DFT results

* Zr₂SrPbO₆ [No. 38], cell parameters taken from BaSrZr₂O₆: PBE mean distance to the nearest neighbour 2.148 Å, mean distance from the Pb site to its 12 nearest neighbours 3.019 Å
* Al₄Ag [No. 139]: PBE+D4 density of states within about 0.2 eV of the Fermi level 0.322 states/eV per atom
* TiN [Fm-3m], on the lattice of HfN: PBE elastic constant C44 127.3 GPa, Poisson's ratio (Hill average) 0.156, longitudinal speed of sound in a polycrystal 7.172 km/s, transverse speed of sound in a polycrystal 4.578 km/s, elastic Debye temperature 659.6 K; vs experiment: unstrained TiN (B1, Fm-3m): Debye temperature = 636 K (calorimetric, computed per mole of metal atoms, not per mole of all atoms, low-temperature specific heat); unstrained TiN (cubic, Fm-3m): Poisson's ratio = 0.19
* CoFeB₂ [No. 119]: PBE lattice constant a 2.943 Å, lattice constant c 14.68 Å, density 7.125 g/cm³, mean distance to the nearest neighbour 1.954 Å, shortest distance from B to its first shell of neighbours 1.797 Å, longest distance from B to its first shell of neighbours 1.797 Å
* TaScO₄ [No. 4], cell parameters taken from YTaO₄: PBEsol mean distance to the nearest neighbour 2.026 Å, mean distance from the Sc site to its 7 nearest neighbours 2.229 Å
* Zn₂SSe [No. 156], (0001) biaxial strain, ε = +1%: PBEsol strain normal to the (0001) plane -0.611 %
* LuSBr [No. 59]: HSE03 computed band gap 3.63 eV
* ZnHgS₂ [No. 156], at a pressure of 3 GPa: HSE06@PBE computed band gap 1.55 eV
* TiS₂ [No. 164]: PBE+D3(BJ) density 3.450 g/cm³, mean distance to the nearest neighbour 2.409 Å, lattice constant a 3.359 Å, lattice constant c 5.518 Å, mean distance from the Ti site to its 6 nearest neighbours 2.409 Å; vs experiment: density = 3.22 g/cm³ (293 K), a = 3.4, c = 5.69 Å (CdI2 type)
* TiMoCN [Cm]: SCAN (remark: doubtful: it includes the strain energy of another functional's geometry) formation energy -0.65 eV per atom
* WP2 [C2/m], -1% biaxial strain in the (001) plane: PET-OMat-S (machine-learned potential) energy relative to the unstrained cell 2.712 meV/atom, mean in-plane stress, positive in tension -3.036 GPa
* MoC [No. 194]: LDA volume 11.6 Å³ per atom
* CuAu₂Ge₃ [No. 164], (0001) biaxial strain, ε = +0.75%: PBE density of states within about 0.4 eV of the Fermi level 0.366 states/eV per atom, energy relative to the unstrained cell 0.778 meV/atom, mean in-plane stress, positive in tension 0.999 GPa
* Zn₂STe [No. 156], P3m1 ordering, 12% unlike pairs: PET-MAD-S 1.6 (machine-learned potential) volume 23.9 Å³ per atom
* Zn₂Ni₅Fe₃ [No. 123], (001) biaxial strain, ε = -1.5%: PBE lattice constant a 2.541 Å, lattice constant c 17.78 Å, density 8.559 g/cm³, mean distance to the nearest neighbour 2.510 Å, shortest distance from Fe to its first shell of neighbours 2.497 Å, longest distance from Fe to its first shell of neighbours 2.541 Å
* NbMoS4 [R3m], -0.8% uniaxial strain along [1-100]: GFN1-xTB (tight binding) volume 16.7 Å³ per atom